* a single Mo adatom at a close-packed step of Rh(100): transition-state theory on r2SCAN+rVV10 with PBEsol's prefactor (remark: this method missed its lab check on barriers; the program warned about an electronic state; the slab's magnetism may be an artefact) rate per path of hopping on the terrace (25 °C) 1.1e-10 s⁻¹, rate per path of hopping on the terrace (100 °C) 3.6e-06 s⁻¹, rate per path of hopping on the terrace (250 °C) 0.48 s⁻¹, rate per path of hopping on the terrace (400 °C) 330 s⁻¹